| Crystal | Symmetry | Functional | Result |
|---|---|---|---|
| Cu2S3Sn | Cmc21 | r2SCAN meta-GGA | states at the Fermi level 0.003 per eV per atom |
| Ge5Ta2Ti4 | Ibam | r2SCAN meta-GGA | states at Fermi level with spin-orbit coupling 0.53 per eV per atom |
| ordered Ge0.4375Si0.5625 | Pm | r2SCAN meta-GGA | electron mass (at 3° from the normal to the bc plane) 0.27 m_e; electron mass (along b) 0.49 m_e; electron mass (at 3° from c) 0.66 m_e |
| Ba2O17P6 | P21/c | HSE06 hybrid DFT | computed least direct gap 7.12 eV; computed band gap with spin-orbit coupling 7.07 eV |
| GaNa6P3 | P-1 | r2SCAN meta-GGA | electrons per atom (filled shells, Ga 4s) 1.1; band centre from the valence band top (filled shells, Ga 4s) -6.69 eV; electrons per atom (filled shells, Ga 4p) 2.0; electrons per atom (filled shells, P 3p) 4.5; band centre from the valence band top (filled shells, P 3p) -1.14 eV |
| RbK3Zn4Cl12 | R32 | r2SCAN+rVV10 | mean Bader charge (Rb) 0.90 e; mean Bader charge (K) 0.87 e; mean Bader charge (Zn) 1.16 e; mean Bader charge (Cl) -0.68 e |
| Mn3Ga | Fm-3m | r2SCAN meta-GGA | elastic constant (C11) 108 GPa; elastic constant (C12) 85.4 GPa; elastic constant (C44) 91.3 GPa |
| CrGaO6Ru | P42nm | HSE06 hybrid DFT | computed band gap 1.89 eV |